amorphous multicomponent oxide with In, Ga and Zn cations in a mole ratio of 1:2:1, O atom (bonded to 3 Ga; 3.99 Å from the defect) at interstitial H (charge +1; as a hydroxyl; nearest metals Ga at 2.5 Å, In at 2.7 Å, Zn at 2.7 Å, In at 2.9 Å and Ga at 2.9 Å) / r²SCAN (remark: not checked against measurements; a learned potential made the glass; without the cell's charged background, about 0.2 eV higher per unit of positive charge; with the core hole its sign may differ) / initial-state O 1s core-level binding energy shift relative to the O average in the defect-free film 0.78 eV / O 1s binding energy shift in the initial-state approximation, relative to the same atom without the defect -0.04 eV
amorphous Ga2O3, O atom (bonded to 4 Ga at 1.83 to 2.24 Å), defect-free, quenched sample 3 / r2SCAN with semicore states (remark: such values missed their lab check; a learned potential made the glass) / ¹⁷O quadrupolar coupling constant C_Q -4.22 MHz